First-principles data

HSE06 gives neutral Se_i in La3GeSe2 [Immm] (30-atom supercell, referenced to the pure elements) (remark: doubtful: it includes the strain energy of another functional's geometry) a formation enthalpy of 0.4 eV.
HSE12s gives Gd_Bi in bismuth oxytelluride [I4/mmm] (1 of 10 replaced) a DOS near E_F (about ±0.4 eV) of 0.013 states/eV per atom, a cell spin magnetic moment of 7 μB and a largest atomic spin magnetic moment of 6.972 μB.
r²SCAN predicts that Pt substituting for Pd (next to 4 Ag, 2 La and 6 Pd) in LaPd5Ag2 [C2/m] (1 in 20) (remark: doubtful: the average over energy may be far from the value at the Fermi level itself, and can even change the other way) has a DOS near E_F (about ±0.4 eV) of 0.287 states/eV per atom.
PBEsol predicts that CrMo2VN4 [P3m1] has a formation energy per atom of -0.8 eV per atom.